According to transition-state theory on CCSD(T)//PBE0-D3(BJ), the gas-phase reaction ZnCl(NEtMe) → ZnCl(NHMe) + C2H4 (remark: not checked against measurements) has a base-10 logarithm of the high-pressure limiting rate constant (in s⁻¹) at 200 °C of -17.0, a base-10 logarithm of the high-pressure limiting rate constant (in s⁻¹) at 300 °C of -11.7 and a base-10 logarithm of the high-pressure limiting rate constant (in s⁻¹) at 400 °C of -8.0.